Computed values

wolframite-type NiMoO$_{4}$
functional: Boltzmann equation in the hybrid HSE06
off-diagonal share of the phonon thermal conductivity at 300 K calculated with HSE06: 5.76 %
mean phonon Γ/ω (HSE06, 300 K): 2.4 %

Fe$_{3}$Ni$_{5}$ (Cmmm)
functional: r2SCAN meta-GGA
E$_{form}$: -0.10 eV atom⁻¹

In2MoO6 (P321)
functional: r2SCANh
theoretical E$_{g}$^dir: 3.24 eV
theoretical band gap with SOC: 3.23 eV
density: 6.43 g/cc

Ti$_{4}$CoBi$_{2}$ (I4/mcm)
functional: r2SCAN meta-GGA
α$_{sol}$ (flat surface): 46 %
visible light transmittance of a film 200 nm thick: 0.00 %
plasmonic figure of merit −ε′/ε″ at 555 nm: 0.00
R at 555 nm: 49 %

S (Pnnm), (111) surface
functional: r2SCAN+rVV10
γ$_{surf}$: 0.14 J/m^2

K3GaF6 (Fm-3m)
functional: HSE06 hybrid DFT
theoretical E$_{g}$^dir: 8.30 eV
theoretical band gap with SOC: 8.29 eV

BaSr2O3 (P-3m1)
functional: Boltzmann equation in r2SCAN
off-diagonal share of the lattice thermal conductivity at 300 K from r2SCAN Boltzmann transport: 6.23 %
κ$_{ph}$ anisotropy ratio (max/min, 300 K, r2SCAN-BTE): 1.02
κ$_{lat}$ along the lowest-conductivity axis (T = 300 K, BTE, r²SCAN): 4.15 W/mK
mean relative phonon linewidth at 300 K (BTE, r2SCAN): 3.80 %
average κ$_{L}$ (r2SCAN, 300 K): 4.21 W/mK

RhIn$_{2}$Si$_{2}$ (C2/m)
functional: r2SCAN meta-GGA
theoretical band gap: 0.00 eV

BiMnAlO$_{5}$ (Pbam), (1 1 0) surface
functional: r2SCAN+U
γ$_{surf}$: 1.22 J/m^2

Tl$_{3}$TaO$_{4}$ (P6$_{3}$), (11$\bar{2}$0) surface
functional: r2SCAN meta-GGA
γ$_{surf}$: 0.16 J/m^2

Ti$_{3}$C$_{2}$N (P$\bar{3}$m1), (01$\bar{1}$2) surface
functional: r2SCAN meta-GGA
γ$_{surf}$: 1.63 J/m^2

ZnSc$_{2}$O$_{4}$ (Fd$\bar{3}$m), (3 1 1) surface
functional: r2SCAN meta-GGA
γ$_{surf}$: 1.46 J/m^2